First-principles data

* MgIrH (space group P4/mmm): r2SCAN meta-GGA enthalpy of formation -0.33 eV per atom